Computed values

- ScSbS$_{3}$ in No. 11: r²SCAN's bands fitted to HSE06's (with spin-orbit coupling) bandgap of the input band structure (HSE06 with SOC) 1.44 eV